[GGA-PBEsol] trigonal MgZrTeO6 in P312, (11-20)-plane biaxial strain: +3%: lowest optical phonon frequency at Γ (imaginary shown as negative) = 58.29 1/cm
[MACE-MPA-0 (machine-learned potential)] tetragonal Ti3CuZn2 in P4/mmm (remark: without LO-TO splitting): maximum zone-center phonon frequency (no LO-TO splitting) = 239 1/cm